compound	symmetry	case	functional	remark	result
adsorbate-free Ir(111)	-	S atom (bonded to H and C, and to Ir of the surface) of intact adsorbed BuSH, adsorbed at a surface density of 0.98 × 10¹⁴ per cm²	PBEsol ΔSCF on r²SCAN+rVV10 geometries	not checked against measurements	core-level S 2p3/2 binding-energy shift (relative to S bonded to H and C in gaseous BuSH, after adding the adsorbate-free surface's work function) 0.11 eV
AlHMe2 adsorbed on Si0.5Ge0.5(100)-(2×1), with one H on each dimer atom	-	associative (non-dissociative) adsorption at 0.82 nm⁻²	RPBE-D3//r²SCAN+rVV10	not checked against measurements; one random arrangement of the alloy; counts from the monomer, though the vapour can be largely dimers	E_ads (negative for stable adsorption) -0.58 eV
MoO(C₂H₄)F₃ adsorbed on the Mo(110) surface	-	-	rev-vdW-DF2	this method missed its lab check	formation energy relative to Mo(s), CH₄(g), HF(g), H₂O(g) and H₂(g) -3.11 eV
polar orthorhombic (Pca21) Hf0.5Zr0.5O2 with La on 3.12% of the cation sites and Ta on 3.12% of the cation sites	-	stress-free, one quasi-random Hf15Zr15LaTaO64 cell, uniform polarization reversal through the tetragonal structure	HSE06 on r²SCAN+rVV10 geometries	not checked against measurements	ferroelectric switching energy barrier 54.3 meV per formula unit
amorphous Si2N2O with 1.7 NH2, 3.4 OH and 3.4 NH per nm²	-	F atom (in C5HF6O2, which has no bond to the surface; bonded to C; one of 6 alike) of reacted hexafluoroacetylacetone (enol) (split into C5HF6O2 (with no bond to the surface) and H (on N)), adsorbed at a surface density of 0.85 × 10¹⁴ per cm²	PBEsol ΔSCF on r²SCAN+rVV10 geometries	its lab check passed, but had no case like this; one small patch, and a learned potential made the glass; the surface is metastable, as it has a lower form; other products may be lower	F 1s core-level binding energy (CLBE, from the surface's pre-adsorption vacuum level, aligned to one measured peak) 692.48 eV
α-Al2O3	R-3c	B on O's site	r²SCAN with HSE06 band edges	a charge may not be stable	zero-phonon line for hole capture in charge state +1 4.44 eV; lattice reorganization energy λ (h⁺ capture, initial q = +1) 1.46 eV; mean phonon energy ħω for hole capture at q = +1 90 meV; lower bound on the Huang–Rhys factor S for hole capture in charge state +1 16.4; classical NMP hole-capture barrier (initial charge state +1) 1.51 eV; emission FWHM at 300 K for hole capture in charge state +1 0.88 eV
reaction of the HF₂⁻ anion with Si(OH)₃–OSi(OH)F₂ (model compound for SiO₂) that cleaves the Si–O linkage in water	-	3 added explicit waters, c(etchant) = 1 mol/L, along the associative path	ωB97M-V/SMD//B3LYP-D4	this method missed its lab check; the change with temperature is unreliable	activation free energy at 80 °C (largest rise from the reactants or any earlier minimum) 41.7 kJ/mol; log10 of the per-bond transition state theory rate in s⁻¹ at 80 °C in 1 M etchant 6.7
otherwise H-terminated Si(001)-(2×1)	-	reaction Cl* + H* → HCl(g) (recombinative desorption; both atoms leave one Ge atom) with both atoms from the first of two neighbouring top atoms that aren't dimerised (GeH-Cl and GeH-H), cell cross-section 2.36 nm² parallel to the surface	transition-state theory on r²SCAN+rVV10	this method missed its lab check on barriers	log₁₀ of the first-order rate constant for barrier crossing at 400 °C, in s⁻¹ 0.1; log₁₀ of the first-order rate constant for barrier crossing at 600 °C, in s⁻¹ 3.3; log₁₀ of the first-order rate constant for barrier crossing at 800 °C, in s⁻¹ 5.3; log₁₀ of the first-order rate constant for barrier crossing at 1000 °C, in s⁻¹ 6.6
the gas-phase ion-pair formation e⁻ + SiH2(NH2)2 → SiH(NH2)2⁺ + H⁻ + e⁻	-	-	CCSD(T)//ωB97X-D3(BJ)	not checked against measurements	reaction threshold energy from thermochemistry at 0 K 9.10 eV
β-Si3N4(0001) with 6.0 NH2 and 6.0 NH per nm²	-	etch step (*N)2(*NH)GeF + H2O(g) → (*N)2GeF(OH)···*NH2 (H2O adding across the Ge-N back bond (to *NH); Ge in place of the reacting Si atom), 1.50 nm² cell	r²SCAN+rVV10	-	Ge-O distance at the transition state (a bond that the reaction forms) 2.04 Å; N-H distance at the transition state (a bond that the reaction forms) 1.31 Å; oxygen–hydrogen separation in the transition state for the bond that breaks 1.17 Å; lower limit of the transition-state imaginary vibrational frequency 979 cm⁻¹
reaction AlCpI2* → AlI2* + (Cp)* on Al-terminated θ-CuAl2(001)	-	-	harmonic transition-state theory on r²SCAN+rVV10//rev-vdW-DF2	the same calculation in rev-vdW-DF2 missed its lab check on barriers	log10 of the site-normalized backward rate constant in s⁻¹ at unit coverages, 300 °C 6.2; log10 of the reactive uptake coefficient per gas-surface collision at T = 300 °C 0.0
wurtzite GaN	-	Li–vacancy complex (Li_Ga–V_N), lowest-energy structure taken separately for each charge	HSE06	its two charges lie on unlike sites or axes; not checked against measurements	(+1/-1) charge transition level above the VBM 1.30 eV; dε(+1/-1)/dP, referenced to the VBM -33 meV/GPa; pressure dependence of the (+1/-1) level depth below E_C, d(E_C − E_T)/dP 71 meV/GPa
gas-phase reaction GeH3(tBu) → GeH2 + isobutane	-	-	PBE0-D3(BJ)	not checked against measurements	reaction enthalpy at 298 K 137.6 kJ/mol; ΔS_rxn at 298 K and 1 bar 160 J/(mol K)
amorphous indium gallium zinc oxide with an atomic ratio of In:Ga:Zn = 2:2:1	-	In atom (bonded to 5 O; 2.48 Å from the defect) at interstitial H (charge -1; as a hydroxyl; nearest metals Zn at 2.4 Å, Ga at 2.5 Å, In at 2.5 Å, In at 3.0 Å and Ga at 3.2 Å)	LAK on r²SCAN geometries	such values missed their lab check, which had only other elements; a learned potential made the glass; it may ionize in a larger cell; metals trap two of the electrons, and in HSE06 such forms are almost never as stable as charge +1	C_Q (e²qQ/h) of ¹¹⁵In -160 MHz
AlMe2Cl adsorbed on fluorinated wurtzite ZnO(10-10), with 11.9 F per nm²	-	associative (non-dissociative) adsorption at 0.75 nm⁻²	RPA@PBEsol//r²SCAN+rVV10	not checked against measurements; counts from the monomer, though the vapour can be largely dimers; the surface is metastable, as it has a lower form; at best metastable, as a reacted form is lower in r2SCAN+rVV10; a bond of the surface opens	E_ads (negative for stable adsorption) -1.65 eV
reaction ReH₃(g) + e⁻ → ReH₂⁺(g) + H⁻(g) + e⁻	-	-	r²SCAN-D4//ωB97X-D3(BJ)	not checked against measurements; a ground state's spin is unsure	reaction threshold energy from thermochemistry at 0 K 9.55 eV